- Pd4Te3SeS4 (P1): DFT-PBEsol electron band mass 0.47 m₀
- orthorhombic AgBiCl2O (#63), nanosheet, thickness of 2 layers: rev-vdW-DF2 (remark: doubtful: the cells may differ in a second way, such as a distortion that only some of them made, so their differences needn't come from the stated change) electron band mass 0.58 m₀
- trigonal Ge2SeSnTe2 (#156): GLLB-SC electron band mass 0.36 m₀
- GeSb2SeTe3 (R3m), sheet, 1 layer: rev-vdW-DF2 (remark: doubtful: the gap is so narrow that the bands may be inverted) electron band mass 0.10 m₀
- rhombohedral AlCdInO4 (#160): DFT-PBEsol electron band mass 0.22 m₀
- InGa3Al4P6As2 (Cm): DFT-PBEsol electron band mass 0.20 m₀
- tetragonal I6LiNaO16 (#81): DFT-r2SCAN (remark: doubtful) electron band mass 1.29 m₀
- cubic ordered Cs0.75Rb0.25Cl (#229): vdW-DF-cx electron band mass 0.43 m₀
- orthorhombic AlGa5Sb6 (#21): DFT-r2SCAN electron band mass 0.04 m₀
- Ga3Al5Sb2As6 (Cm): TPSS electron band mass 0.09 m₀
- monoclinic CdCu4MgSe8Si2 (#6): DFT-PBE electron band mass 0.09 m₀
- SnPtS4 (P2/m): DFT (LDA) electron band mass 0.46 m₀